Computed values

PBEsol predicts that Li₃Ag₃H₅Br [P3m1] has a density of 5.230 g/cm³, a mean distance to the nearest neighbour of 2.130 Å, a lattice constant a of 3.149 Å, a lattice constant c of 15.87 Å and a mean distance from the H site to its 6 nearest neighbours of 2.150 Å. PBE predicts that Hf₂ZrSnS₈ (hafnium zirconium tin sulfide) [R3m] has a density of 5.321 g/cm³, a mean distance to the nearest neighbour of 2.620 Å, a lattice constant a of 4.540 Å, a lattice constant c of 43.19 Å and a mean distance from the S site to its first shell of neighbours of 2.950 Å.